First-principles data

## reaction Hf(CH3O)(MeCp)2(CH3)(NH3)* → Hf(CH3O)(MeCp)2(CH3)* + NH3* on Hf/N-terminated HfN(100)
r²SCAN+rVV10//rev-vdW-DF2 results
remark: the same calculation in rev-vdW-DF2 missed its lab check; the barrier may be far too high, as the path may not begin at the reactant's lowest pose; only an estimate, as no saddle converged
E$_{TS}$ − E$_{IS}$, with the adsorbed reactant as initial state: 1.34 eV

## bare θ-TaN(0001), ending in Ta, C atom (in C2H6Si; bonded to 3 H and Si, and to Ta of the surface) of reacted SiMe3Cl (split into C2H6Si (on Ta), CH3 (on Ta) and Cl (on Ta)), coverage 1.12 per nm²
r²SCAN ΔSCF on r²SCAN+rVV10 geometries results
remark: its lab check passed, but had no case like this; the surface is metastable, as it has a lower form; other products may be lower
C 1s binding energy (referenced to the Fermi level, calibrated to one measured line): 283.79 eV

## N on the O sublattice at the ($\bar{1}$11) twin boundary of monoclinic HfO$_2$, most stable site, charge -1, one solute atom per 1.32 nm²
r2SCAN results
remark: no finite-size charge correction; the two grains differ in potential
closest N-Hf separation at the solute atom: 2.08 Å
closest N-O separation at the solute atom: 2.53 Å
Bader charge of solute N: -1.76 e
nitrogen solute atomic volume from Voronoi analysis: 11.9 Å³

## Si DB (O_3 back-bonds) with added H, SiO$_2$/Si(110) interface model 2, 3.5 Å into the amorphous SiO2 from interface 1
r2SCAN results
remark: one site in one model; a lower structure may be missing; the same calculation in HSE06 missed its lab check
hydrogen binding energy relative to the interstitial 4.1 Å inside amorphous SiO$_2$, with the Fermi level at the silicon valence band maximum (positive if bound): 2.43 eV
E$_b$ (>0 bound) vs. interstitial H at 4.1 Å in a-SiO$_2$, E$_F$ at Si mid-gap: 3.18 eV
E$_b$,H (positive if bound) w.r.t. interstitial H 4.1 Å into amorphous SiO$_2$ at E$_F$ = E$_C$(Si): 3.41 eV

## CN$_4$Si$_2$ (Aea2), Pd interstitial
G₀W₀@r²SCAN + r²SCAN relaxation energies results
remark: a lower state may be missing; less sure for a partly filled d or f shell; the host's gap may be too narrow; not converged with the cell's size; not checked against measurements
E(+/0) - E$_{VBM}$: 2.82 eV

## gaseous CoCl, name: cobalt monochloride
G0W0@ωB97X-D3(BJ)//ωB97X-D3(BJ) results
remark: not checked against measurements
electron binding energy of occupied level 1, numbered downward from the highest with degenerate levels taken together: 8.1 eV
electron binding energy of occupied level 2, numbered downward from the highest with degenerate levels taken together: 8.9 eV
electron binding energy of occupied level 3, numbered downward from the highest with degenerate levels taken together: 9.7 eV
electron binding energy of occupied level 4, numbered downward from the highest with degenerate levels taken together: 10.0 eV
electron binding energy of occupied level 5, numbered downward from the highest with degenerate levels taken together: 10.8 eV
electron binding energy of occupied level 6, numbered downward from the highest with degenerate levels taken together: 10.8 eV

## Si, pair made of a Te substitutional and a C interstitial, net spin 1 μB at charge +1 and 0 μB at charge 0
HISS results
remark: such values missed their lab check
emission bandwidth at 0 K for electron capture by a center of charge +1: 0.14 eV
0 K emission peak width (FWHM) for capture of a VBM hole by the 0 charge state: 0.15 eV

## bilayer of α-In2Se3-type Al2Te3 (fourfold side down) sliding from AbBcA BaAcB to AbBcA CbBaC stacking, sites lettered from the bottom, anions in capitals
rev-vdW-DF2 results
remark: not checked against measurements; rough, as the gap is nearly or fully closed; sensitive to the choice of valence shells; a change to the β form may be easier than sliding
sliding barrier (out of AbBcA BaAcB stacking): 20.74 meV per unit cell
sliding barrier per area (out of AbBcA BaAcB stacking): 1.429 meV/Å²
sliding barrier (out of AbBcA CbBaC stacking): 20.62 meV per unit cell

## a single V adatom on Ru(0001), with a full layer of H in fcc hollows
r²SCAN+rVV10 results
remark: this method missed its lab check on barriers
surface migration energy by the hopping mechanism, easiest direction: 0.674 eV

## Ge, Ir substitutional, charge -1, no free-carrier scattering, 1e20 defects/cm³
r²SCAN + T-matrix and Boltzmann transport results
remark: this method missed its lab check on dopants that give free carriers; rough, as its electronic state depends on the k-points
avg. phonon-defect relaxation rate 1/τ$_{def}$ (f = 0.5 THz): 2.1 ns⁻¹
avg. phonon-defect relaxation rate 1/τ$_{def}$ (f = 1 THz): 490 ns⁻¹
avg. phonon-defect relaxation rate 1/τ$_{def}$ (f = 1.5 THz): 41 ns⁻¹
avg. phonon-defect relaxation rate 1/τ$_{def}$ (f = 2 THz): 84 ns⁻¹
avg. phonon-defect relaxation rate 1/τ$_{def}$ (f = 3 THz): 67 ns⁻¹
avg. phonon-defect relaxation rate 1/τ$_{def}$ (f = 4 THz): 23 ns⁻¹

## single tungsten adatom at the B-type step edge, with its triangular microfacet, on copper (111)
PBEsol results
remark: the same calculation in r2SCAN+rVV10 missed its lab check on metal adatoms; the adatom is metastable, as it's lower once it enters or rearranges the surface; functionals disagree on its spin
E$_{ad}$ at the lower side of the step edge (isolated-atom reference, negative = stable): -4.983 eV

## NZr (Fm$\bar{3}$m), He interstitial, most stable site, He next to 4 N and 4 Zr, He taken from He gas
RPBE on rescaled r²SCAN geometries results
remark: not checked against measurements
heat of solution without zero-point correction: 4.18 eV
heat of solution with the ZPE correction calculated in r2SCAN: 4.31 eV

## Ag_i in a-SiCN:H ([H] = 39 at.%), mean over cells' lowest sites
r2SCAN results
remark: not checked against measurements; the glass is a bond-switching model
E(+/-) - E$_{VBM}$: 1.84 eV

## WO$_3$ (amorphous), reaction W-O + H2S → W-SH + H-O of one molecule with one W-O bond, at one 1.93 Å bond picked as typical, with the attacked W bonded to 6 O, and the leaving O to 2 W at an angle of 109° to the bond
PBE0-D3(BJ) on r²SCAN+rVV10 geometries results
remark: the same calculation in r2SCAN+rVV10 missed its lab check on reaction energies; a learned potential made the glass; its cells are open ones, with large voids; the search is unsure in glasses with a metal; the attacked bond doesn't fully break
overall reaction energy from the free gas molecule and guest-free glass to the product (negative if downhill): 0.10 eV

## SiC (P63mc), recoiling Si atom, 4H polytype, on one of the polytype's inequivalent sites, bonded to 4 C, 192-atom cell at 0 K, kicked about 3° off [000-1], 68° from pointing at a bonded neighbour, on a line that passes 0.2 Å from the C atom 3.1 Å ahead
r²SCAN molecular dynamics results
maximum displacement of the primary knock-on atom after a recoil of 81 eV: 3.42 Å
maximum displacement of the primary knock-on atom after a recoil of 88.7 eV: 6.10 Å

## Ca-Zr co-doped h-BN-like GaN (16.7% Ca, 16.7% Zr of cation sites), constrained to be planar, clamped to the wurtzite phase's (0001) plane at +2% biaxial strain, one quasi-random Ga32Ca8Zr8N48 cell
r²SCAN+rVV10 results
remark: not checked against measurements
energy relative to the wurtzite film: 244.3 meV per formula unit

## Rh (Fm$\bar{3}$m), freestanding nanowire (growth direction [100], diameter 0.98 nm), 21 atoms per repeat
r2SCAN results
remark: magnetic here, unlike the bulk, perhaps spuriously; functionals differ widely on its moments; another spin state competes
maximum atomic magnetic moment: 0.94 μB
minimum local magnetic moment (negative if antiparallel to the largest): 0.15 μB
sum of local magnetic moments per 21-atom cell: 13.33 μB

## aqueous reaction Si(NH$_2$)(OH)$_2$-N(SiH$_3$)$_2$ + F⁻ + NH$_4$⁺ (Si–N cleavage, silicon nitride cluster model), 3 further explicit waters, etchant at 1 mol/L, its parts already together, associative path
ωB97M-V/C-PCM//B3LYP-D4 results
remark: this method missed its lab check
Gibbs energy ΔG at 25 °C of the third intermediate (an adduct) referenced to infinitely separated reactants: 20.1 kJ mol⁻¹
Gibbs free energy of the fourth transition state (Si-N bond cleavage) relative to the separated reactants at 25 °C: 31.7 kJ mol⁻¹
free energy of the product complex with respect to the isolated reactants at 25 °C: -36.7 kJ mol⁻¹

## a bilayer of WSSe (Se-W-S from the bottom) on WSSe (S-W-Se from the bottom) in AbA BcB stacking, at -4% biaxial strain, sites lettered from the bottom, anions in capitals
HSE06 on r²SCAN+rVV10 geometries results
remark: not checked against measurements
theoretical band-gap energy: 1.9 eV

## O interstitial defect in the vicinity of the orthorhombic Hf$_{0.5}$Zr$_{0.5}$O$_2$(100)/a-SiO$_2$ interface, 3.0 Å into the orthorhombic Hf0.5Zr0.5O2 from interface 2, bonded to 1 Hf + 2 Zr at charge +1, bonded to 1 Hf + 2 Zr at charge -2
r2SCAN results
remark: one site in one model; includes a wider rearrangement of the stack; the defect moves or rebonds away from this site; its depth differs with its charge; the same calculation in HSE06 missed its lab check
effective Hubbard correlation energy U of the defect at charge 0: 1.32 eV

## interstitial Ga in amorphous Ni$_{50}$Zr$_{50}$, relaxed from the largest voids, mean over sites
RPBE on r²SCAN geometries results
remark: the same calculation in r2SCAN missed its lab check; a learned potential made the glass; single hops understate the barrier to diffusion
minimum single-hop barrier: 0.72 eV

## α-cristobalite SiO2(101) with 4.9 single silanols per nm², reaction O-AlMe2* + tBuOH → O-AlMe(OtBu)* + CH4 (co-reactant's ligand exchange; following O-H* + AlMe3 → O-AlMe2* + CH4; the grafted Al is bonded to one O and one OH of the surface), 1.63 nm² cell
HSE06-D3(BJ)//r²SCAN+rVV10 results
theoretical pre-reaction bandgap of the thin slab with surface states included: 5.93 eV
vacuum-referenced highest occupied level of the unreacted slab: -7.30 eV
vacuum-referenced LUMO level of the slab prior to the reaction: -1.37 eV
theoretical transition-state bandgap of the thin slab with surface states included: 6.62 eV
theoretical E$_{gap}$ (thin slab, incl. surface states, after reaction, any gas product removed): 7.08 eV
highest occupied level of the slab relative to the vacuum level after the reaction and removal of any gaseous product: -8.05 eV

## amorphous SiO$_2$/amorphous InGaZnO$_4$ heterostructure, O vacancy with 2 N in place of 2 O beside it (charge +2; 1.1 Å into the amorphous InGaZnO4 from the interface; nearest its centre are In at 1.8 Å, N at 2.4 Å and N at 2.4 Å) in a stack
PBEsol on HSE06 geometries results
remark: atoms' shifts narrowly missed their lab check; one small model of the interface; includes a wider rearrangement of the stack; an unsure alignment
defect-induced O 1s BE shift in the initial-state approximation (one atom, 5.1 Å from the defect center): -0.04 eV

## clean β-Si$_3$N$_4$(0001) slab, N atom (bonded to C and W, and to Si of the surface) of intact adsorbed W(NtBu)2(NMe2)2, coverage 0.67 per nm²
r²SCAN ΔSCF on r²SCAN+rVV10 geometries results
remark: its lab check passed, but had no case like this; the surface is metastable, as it has a lower form; partly dissociated, with a bond stretched by over 18%
initial-state contribution to the N 1s core-level shift relative to the substrate peak: 0.81 eV

## amorphous In-Ga-Zn oxide (In:Ga:Zn = 1:2:1), O atom (bonded to 1 In and 2 Ga at 1.82 to 2.18 Å), defect-free, quenched sample 5
r2SCAN results
remark: such values missed their lab check; a learned potential made the glass
¹⁷O quadrupolar coupling constant C_Q: 5.15 MHz
asymmetry η$_Q$ of the quadrupole coupling tensor: 0.37

## a-InGaZnO (In:Ga:Zn = 1:4:1), O atom (bonded to 1 In, 1 Ga and 1 Zn; 2.97 Å from the defect) at an O vacancy holding two H (charge 0; as two H on metals; the missing O was bonded to 1 In, 1 Ga and 2 Zn; nearest metals Zn at 1.9 Å, Zn at 2.0 Å, In at 2.2 Å, Ga at 2.3 Å and Ga at 3.6 Å)
LAK on r²SCAN geometries results
remark: such values missed their lab check; a learned potential made the glass; includes a lasting rearrangement of the glass
¹⁷O quadrupolar coupling constant C_Q: 5.06 MHz

## gaseous In(NH2)2F
ωB97X-D3(BJ) results
total dipole moment: 3.77 D

## near-interface oxygen vacancy in the Al$_2$O$_3$/Ga-terminated GaAs(001) stack, 0.1 Å into the amorphous Al2O3 from interface 2, the lower cation-terminated (001) face of GaAs against Al2O3, at a site bonded to 1 Al + 2 Ga
HSE06 results
remark: one site in one model; a metastable level; a lower structure may be missing; this method missed its lab check
E(+2/+1) − E$_V$, with E$_V$ of GaAs: 0.73 eV
depth of the (+2/+1) level below the GaAs conduction band minimum: 0.52 eV
(+2/+1) charge transition level above the a-Al$_2$O$_3$ VBM: 3.49 eV
trap level (+2/+1) below E$_C$ of a-Al$_2$O$_3$: 1.95 eV

## β-Ga2O3 (C2/m), Ca on Ga's site next to N on O's site, charge +3, spin 1/2, on the O site with 3 Ga at a mean 1.91 Å and the Ga site with 6 O at a mean 2.00 Å, about C1 symmetry, nucleus: N with 2 O at 1.33 to 1.36 Å and 1 Ga at 2.24 Å, part of the defect and with the most spin
r²SCAN on HSE06 geometries results
¹⁴N nuclear quadrupole coupling constant: 4.54 MHz
Voronoi spin population of the atom: 0.625 electrons

## Lu-doped β-Ga$_2$O$_3$ (C2/m, 4.17% of Ga sites substituted, 1.6×10²¹ cm⁻³), periodic array of neutral dopants, site beside 6 O, at the undoped r2SCAN lattice, site symmetry m, no spin-orbit coupling
TASK on r²SCAN geometries results
remark: not checked against measurements
Ω$_{cell}$ × rms electron–dopant matrix element M$_{kk}$′ for k and k′ 0.67 Å⁻¹ apart at 1.21 eV from the band edge: 46 eV Å³

## Mn at the Cu(111)/B1-TaN(111) CSL interface (Ta termination), one solute atom per 0.72 nm², matched at 13:9 surface cells, rotated by 13.9°, TaN strained by -2.3% and -2.3%
r2SCAN results
remark: not checked against measurements; an idealized interface, with no sites tried inside the TaN; the partner has distorted
E$_{seg}$,min (from a bulk Cu substitutional site, negative if bound): -0.09 eV

## amorphous InGaZnO4 of low density (5.24 g/cm³), O atom (bonded to 1 In and 2 Zn; to 2 In and 2 Zn without the defect; 1.92 Å from the defect) at an O vacancy with one H 2.3 Å away (charge +1; as H on metal; the missing O was bonded to 1 In, 1 Ga and 1 Zn; the metals nearest to the vacant site are In at 2.1 Å, Zn at 2.4 Å, Ga at 3.3 Å, In at 3.5 Å and Zn at 3.7 Å)
r2SCAN results
remark: such values missed their lab check; a learned potential made the glass; includes a lasting rearrangement of the glass; the sign means little, as η is near 1
¹⁷O quadrupolar coupling constant C_Q: 5.59 MHz
asymmetry η$_Q$ of the quadrupole coupling tensor: 0.98